Computed values

When the (112) surface of orthorhombic Mn3B (Cmcm) is calculated with r2SCAN, the E_vac − EF is 4.3 eV.

We ran r²SCAN+U+rVV10 on the (010) surface of monoclinic In2W2O7 (P2_1/c) and found that its ionization potential (IP) is 4.9 eV.

When the (110) surface of orthorhombic Sr(HF2)2 (Fddd) is calculated with r2SCAN, the specific surface energy is 0.3 J m⁻².

When triclinic CeHf3O8 (P1) is calculated with r2SCAN, the total magnetic moment per atom is 0.0 μB per atom.

We ran an optimally tuned hybrid (PBE-based) on monoclinic Mg13TeS12 (C2/m) and found that its tuned amount of Fock exchange in the short range is 38.2 % and its WF spread Ω for the orbital used to tune the hybrid is 2.89 Å².

When β-MnO2 is calculated with HSE06, the calculated direct band gap is 2.19 eV. As measured, MnO2 (P42/mnm) has a band gap of 0.25 eV (pyrolusite).

We ran the study of doping limits (r²SCAN, against HSE06's band edges) on tetragonal LiMgCdAlTe4 (I-4) and found that its p-type pinning energy relative to the VBM is 0.82 eV, its E_CBM − E_pin for n-type doping is 0.46 eV and its lower of the n-type and p-type doping limits is 0.46 eV.

We ran r2SCAN on Ni2GeAs (P-6m2) and found that its enthalpy of formation is -0.3 eV per atom.

When monoclinic Mg4CdIn4Ga2O8(PO4)4 (C2/m) is calculated with r²SCAN+rVV10, the density is 5.07 g/cm³ and the cohesive energy Ec is 5.16 eV per atom.

When the (0001) surface of hexagonal Cs4Zr5O12 (P6_3/mmc) is calculated with r²SCAN+rVV10, the specific surface energy is 0.4 J m⁻².

When orthorhombic MnFe2Sn3 (Cmmm) is calculated with r2SCAN, the enthalpy of formation is 0.0 eV per atom.

When NiIn3 (P-3m1) is calculated with r2SCAN, the total magnetic moment per atom is 0.0 μB per atom.

We ran r²SCAN+rVV10 on monoclinic Ge3O5(OH)2 (C2) and found that its density is 5.36 g/cm³, its decomposition energy ΔEd (compound minus competing phases) is 34 meV atom⁻¹ and its cohesive energy Ec is 4.73 eV per atom.

When LiTeOF5 (P1) is calculated with r²SCAN+rVV10, the shear modulus G is 20 GPa and the Young's modulus is 47 GPa.

When rhombohedral Sc5Ti3N8 (R-3m) is calculated with r2SCAN, the total magnetic moment per atom is 0.0 μB per atom.

We ran HSE06 on CdZn3Te4 (I-42m) and found that its calculated band gap is 2.1 eV.

When Zn4Ta2O9 (P-3c1) is calculated with HSE06, the calculated direct band gap is 4.87 eV.

When orthorhombic AcZrO2N (Pnma) is calculated with a fit to the RPA's screening (on r²SCAN's bands), the screening parameter is 1.43 Å⁻¹.

We ran r²SCAN+U on monoclinic Cs3Mo2O8 (C2/c) (remark: the magnetic order is undecided) and found that its total magnetic moment per atom is 0.1 μB per atom.

When trigonal Ga8RhO12F3 (P-3) is calculated with r²SCAN+rVV10, the density is 6.19 g/cm³, the decomposition energy ΔEd (compound minus competing phases) is 41 meV atom⁻¹ and the cohesive energy Ec is 4.86 eV per atom.

When hexagonal TiBeGe (P6_3/mmc) is calculated with r2SCAN, the mean formation energy of a set of vacancies is 1.05 eV.

When orthorhombic Fe6GaTe2 (Cmcm) is calculated with r2SCAN (remark: the magnetic order is undecided), the max. atomic moment is 2.86 μ_B, the magnetization is 1.23 T, the modulus of the electron spin polarization P(EF) is 28 % and the energy gain of the FM state over the most stable alternative spin configuration is 1 meV per magnetic atom.

We ran r2SCAN on a neutral O vacancy in Mn2TiO6 (P42/mnm) and found that its ΔM_tot per vacancy is 0.00 μ_B.

When antiperovskite Mn3NiN is calculated with r2SCAN, the enthalpy of formation is -0.4 eV per atom.

When the (112) surface of tetragonal PdSn2 (P4/mbm) is calculated with r2SCAN, the specific surface energy is 0.7 J m⁻².

When trigonal Na2Mo3F20 (P-3) is calculated with r²SCAN+U+rVV10, the total magnetic moment per atom is 0.0 μB per atom.

When tetragonal LiAg2VO4 (I-42m) is calculated with HSE06, the calculated band gap is 2.9 eV.

When Ce7Y2Pt2Pa2O24 (Immm) is calculated with r2SCAN, the compression modulus is 183 GPa.

We ran DD-RSH-CAM on Ca11Al14O32 (C2) and found that its calculated band gap is 7.4 eV.

When defect-spinel Al2S3 is calculated with vdW-DF3-opt2, the density is 2.69 g/cm³ and the decomposition energy ΔEd (compound minus competing phases) is -54 meV atom⁻¹. When Al2S3 (wurtzite) is measured, the density is 2550 kg/m³, or 2.55 g/cm³.

When hexagonal La(CO3)F (P-62c) is calculated with r2SCAN, the density is 4.94 g/cm³, the decomposition energy ΔEd (compound minus competing phases) is -40 meV atom⁻¹ and the cohesive energy Ec is 6.44 eV per atom.

We ran r²SCAN+rVV10 on tetragonal Mg5Bi2Te2 (I-42d) and found that its density is 4.59 g/cm³, its decomposition energy ΔEd (compound minus competing phases) is 6 meV atom⁻¹ and its cohesive energy Ec is 2.75 eV per atom.